DFT results

Co4AgAl5 (space group #123) | PBEsol | transverse speed of sound in a polycrystal: 3.490 km/s | elastic Debye temperature: 503.7 K